Calculated properties

Task: estimate the hybrid DFT (HSE06) result for the (101) face of Ag2AuS2 in I4/mmm, tetragonal (7.2 Å film).
Answer: density of states within about 0.2 eV of the Fermi level 0.410 states/eV per atom

Q: What does hybrid DFT (HSE06) give for the (100) surface of SrNiGeN in P4/nmm (5.6 Å film) (remark: doubtful)?
A: The density of states within about 0.2 eV of the Fermi level is 0.315 states/eV per atom.

Task: estimate the DFT (r2SCAN) result for the (001) surface of Rh5Pt4 in I4/mmm (3.8 Å film).
Answer: density of states within about 0.2 eV of the Fermi level 1.701 states/eV per atom

Q: What does optB88-vdW give for the (001) face of In6NiRh5 in P2/m, monoclinic (20.5 Å film)?
A: The density of states within about 0.2 eV of the Fermi level is 0.458 states/eV per atom.

Q: What does WC give for the (100) face of MgZr3 in Pmmn, orthorhombic (10.3 Å film)?
A: The density of states within about 0.2 eV of the Fermi level is 1.162 states/eV per atom.

Task: estimate the DFT (r2SCAN) result for the (10-10) face of AlCo5 in P-62m, hexagonal (3.7 Å film).
Answer: density of states within about 0.2 eV of the Fermi level 0.804 states/eV per atom, spin polarisation near the Fermi level -62.54 % and largest spin moment on one atom 1.964 μB

Task: estimate the DFT (LDA) result for the (100) face of C3Si2W in I-4m2, tetragonal (6.2 Å film).
Answer: density of states within about 0.2 eV of the Fermi level 0.467 states/eV per atom

Task: estimate the DFT (LDA) result for S2Se3TeZr3 in Cm, monoclinic.
Answer: density of states within about 0.2 eV of the Fermi level 0.122 states/eV per atom

Task: estimate the MS-PBEl result for a 2D slab of Se6Sn2Ta in C2/m, monoclinic (2 layers).
Answer: density of states within about 0.2 eV of the Fermi level 0.188 states/eV per atom

Task: estimate the hybrid DFT (HSE06) result for the (010) face of Ag3F2S in Immm, orthorhombic (4.9 Å film).
Answer: density of states within about 0.2 eV of the Fermi level 0.198 states/eV per atom

Task: estimate the BEEF-vdW result for Cr2FeS4 in C2/m, monoclinic.
Answer: density of states within about 0.2 eV of the Fermi level 0.732 states/eV per atom

Q: What does AM05 give for the (11-20) face of Ni3Sr2 in P-3m1, trigonal (8.1 Å film)?
A: The density of states within about 0.2 eV of the Fermi level is 1.142 states/eV per atom.